Calculated properties

initially clean α-MoO3(010) surface with 1.5 O atoms per nm² each replaced by 2 F, 1.29 nm² surface cell | r2SCAN+rVV10 (remark: from a provisional projection; the slab may be too thin) | mean F-Mo ICOHP for added F bonded to 1 Mo: -5.64 eV | ICOBI-derived mean bond order of F–Mo bonds formed by added F having 1 Mo in the first coordination shell: 0.71
initially clean Mo(100) after adsorption of 15.2 F atoms per nm², 0.79 nm² surface cell | r2SCAN+rVV10 (remark: from a provisional projection; r2SCAN+rVV10's magnetism here may be an artefact) | mean F-Mo ICOHP for added F bonded to 2 Mo: -2.93 eV | ICOBI-derived mean bond order of F–Mo bonds formed by added F having 2 Mo in the first coordination shell: 0.33